| formula | space group | functional | density ρ [g/cc] | energy above the convex hull of competing phases [meV per atom] |
|---|---|---|---|---|
| BaCdSiS₄ | Ama2, No. 40 | PBEsol | 3.80 | 6 |